Computed values

| compound | space group | theory | electronic permittivity by r2SCAN | observed |
|---|---|---|---|---|
| Ga4LiAs3Te2 | I-4m2 | r2SCAN meta-GGA | 9.22 | - |
| MgK6Cl8 | P63/mmc | r2SCAN meta-GGA | 2.20 | - |
| ordered Ge0.25Si0.75 | R-3m | r2SCAN meta-GGA | 12.36 | - |
| Ga2In6SeS7 | P1 | r2SCAN meta-GGA | 8.37 | - |
| Be5HgI12 | C2 | r2SCAN meta-GGA | 3.61 | - |
| AlSi2ON3 | P21/m | r2SCAN meta-GGA | 3.63 | - |
| rhombohedral NbLiO3 | R3c | r2SCAN meta-GGA | 4.89 | electronic permittivity = 4.5 (single crystal, at 1060 nm, square of refractive index at 1.06 um) |
| corundum-type Ta2Mg4O9 | - | r2SCAN meta-GGA | 3.59 | - |